Calculated properties

## ScPdNiSi₃ [C2/m, #12], silver-on-palladium substitution (Ag_Pd), 1 of 8 replaced
HSEsol results
average DOS within approximately ±0.4 eV of the Fermi level: 0.303 states/eV per atom

## CaAu₆Zn₆ [P6/mmm, #191], neutral zinc on the gold site (Zn_Au) (15-fold site), 39 atoms/cell
HISS results
average DOS within approximately ±0.4 eV of the Fermi level: 0.272 states/eV per atom

## α-Ti [P6₃/mmc, #194]
LDA results
average DOS within approximately ±0.4 eV of the Fermi level: 1.367 states/eV per atom

## MgRuNiGa [F-43m, #216], neutral nickel on the magnesium site (Ni_Mg), 32 atoms/cell
HSE06 results
average DOS within approximately ±0.4 eV of the Fermi level: 0.324 states/eV per atom

## Al4Zr2C5 [R-3m]
r2SCAN+D3(BJ) results
average DOS within approximately ±0.4 eV of the Fermi level: 0.138 states/eV per atom

## Ba₂Pd₅B₄ [C2/m, #12], nitrogen-on-boron substitution (N_B) (9-fold site), 1 of 12 replaced
PBEsol results
average DOS within approximately ±0.4 eV of the Fermi level: 0.284 states/eV per atom

## ordered Ta₂W₂.₅Mo₀.₅ [P4/mmm, #123], zirconium-on-tantalum substitution (Zr_Ta) (site 1 of 2), 1 of 16 replaced
PBEsol results
average DOS within approximately ±0.4 eV of the Fermi level: 0.612 states/eV per atom

## LaYNi₄Ga₂ [P-6m2, #187], copper-on-nickel substitution (Cu_Ni) (next to 3 Ga, 1 La, 3 Ni and 3 Y), 1 of 16 replaced
r2SCAN results
average DOS within approximately ±0.4 eV of the Fermi level: 0.607 states/eV per atom

## CuGe₂P₃ [Imm2, #44]
PBEsol+D3(BJ) results
average DOS within approximately ±0.4 eV of the Fermi level: 0.118 states/eV per atom

## Np₂NSb [R-3m, #166], carbon-on-nitrogen substitution (C_N), dopant: C, 25%
r2SCAN results
average DOS within approximately ±0.4 eV of the Fermi level: 1.150 states/eV per atom
electron spin polarization in an energy window around EF: 52.81 %
total spin magnetic moment of the cell: 29.21 Bohr magnetons
highest spin moment of any atom: 3.593 Bohr magnetons

## WSn₃S₅Se₃ [Cm, #8], neutral native tungsten interstitial (Wᵢ), 24 atoms/cell
HSE06 results
average DOS within approximately ±0.4 eV of the Fermi level: 0.245 states/eV per atom

## Ti₂W₂AlC₃ [P-6m2, #187], cadmium-on-aluminum substitution (Cd_Al) (next to 6 Al and 6 W), dopant: Cd, 25%
HSE06 results
average DOS within approximately ±0.4 eV of the Fermi level: 0.351 states/eV per atom

## CaMg₄Ir [Pmma, #51], neutral iridium on the magnesium site (Ir_Mg) (site 1 of 3), 24 atoms/cell
HSE06 results
average DOS within approximately ±0.4 eV of the Fermi level: 0.422 states/eV per atom

## Al [I4/mmm, #139], ruthenium on a lattice site (Ru_Al), dopant: Ru, 1.56%
PBEsol results
average DOS within approximately ±0.4 eV of the Fermi level: 0.385 states/eV per atom

## L10 AuCu [P4/mmm], Ge substituting for Au, 1 in 16
BEEF-vdW results
average DOS within approximately ±0.4 eV of the Fermi level: 0.289 states/eV per atom

## ordered Ta₀.₇₅Nb₀.₂₅W [Pmmm, #47], scandium-on-niobium substitution (Sc_Nb), 1 of 4 replaced
vdW-DF-cx results
average DOS within approximately ±0.4 eV of the Fermi level: 0.815 states/eV per atom

## ordered Hf₀.₅Ti₀.₅Ni₂ [F-43m, #216], neutral nickel monovacancy (V_Ni), 24 atoms/cell
LDA results
average DOS within approximately ±0.4 eV of the Fermi level: 1.072 states/eV per atom

## LaRu₂AlO₆ [Pmn2₁, #31]
r2SCAN results
average DOS within approximately ±0.4 eV of the Fermi level: 0.586 states/eV per atom

## Ta₄AuC₃ [P6₃/mmc, #194]
PBEsol results
average DOS within approximately ±0.4 eV of the Fermi level: 0.383 states/eV per atom

## MnCr2WO8 [Cmmm]
PBEsol results
average DOS within approximately ±0.4 eV of the Fermi level: 0.443 states/eV per atom
electron spin polarization in an energy window around EF: 44.94 %
highest spin moment of any atom: 2.975 Bohr magnetons

## Sc4GeSe3 [I4/mmm]
N12 results
average DOS within approximately ±0.4 eV of the Fermi level: 0.441 states/eV per atom

## Hf₃MnN [Cmcm, #63]
HSE06 results
average DOS within approximately ±0.4 eV of the Fermi level: 0.513 states/eV per atom

## epsilon-TaN [P-62m, #189], chlorine-on-nitrogen substitution (Cl_N), 1 of 18 replaced
r2SCAN results
average DOS within approximately ±0.4 eV of the Fermi level: 0.208 states/eV per atom

## Ti₅Al₂C₃ MAX phase, tin-on-aluminum substitution (Sn_Al), 1 of 8 replaced
PBEsol results
average DOS within approximately ±0.4 eV of the Fermi level: 0.335 states/eV per atom

## TaMo₁₅ [Pm-3m, #221], tungsten-on-molybdenum substitution (W_Mo) (site 2 of 4), 1 of 30 replaced
r2SCAN results
average DOS within approximately ±0.4 eV of the Fermi level: 0.546 states/eV per atom

## Mg₂MnAu₉ [P4/mmm, #123], neutral gold on the magnesium site (Au_Mg), 24 atoms/cell
PBEsol results
average DOS within approximately ±0.4 eV of the Fermi level: 0.356 states/eV per atom
electron spin polarization in an energy window around EF: -18.73 %
total spin magnetic moment of the cell: 8.856 Bohr magnetons
highest spin moment of any atom: 4.189 Bohr magnetons

## Hf3Ge2 [P4/mbm], Pt substituting for Ge, 1 in 12
HSE06 results
average DOS within approximately ±0.4 eV of the Fermi level: 0.518 states/eV per atom

## ZrCo₄Au [F-43m, #216], iridium-on-cobalt substitution (Ir_Co), 1 of 16 replaced
r2SCAN results
average DOS within approximately ±0.4 eV of the Fermi level: 0.902 states/eV per atom
electron spin polarization in an energy window around EF: -53.59 %
highest spin moment of any atom: 1.813 Bohr magnetons

## Fe₃IrSi₄ [R3, #146], neutral iron on the iridium site (Fe_Ir), 32 atoms/cell
HSE06 results
average DOS within approximately ±0.4 eV of the Fermi level: 0.202 states/eV per atom
electron spin polarization in an energy window around EF: 2.92 %
total spin magnetic moment of the cell: 18.89 Bohr magnetons
highest spin moment of any atom: 2.043 Bohr magnetons

## GeSiC₃ [R-3m, #166]
PBEsol results
average DOS within approximately ±0.4 eV of the Fermi level: 0.051 states/eV per atom

## La₆Ge₂AsTe₃ [P-1, #2], neutral lanthanum monovacancy (V_La) (next to 2 As, 1 Ge and 3 Te), 36 atoms/cell
TM results
remark: doubtful: the average over energy may be far from the value at the Fermi level itself, and can even change the other way
average DOS within approximately ±0.4 eV of the Fermi level: 0.368 states/eV per atom

## Sr₇CaSb₂As₂ [Immm, #71], small pair separation
r2SCAN results
average DOS within approximately ±0.4 eV of the Fermi level: 0.457 states/eV per atom
E_int of the pair (< 0 for attraction): -0.021 eV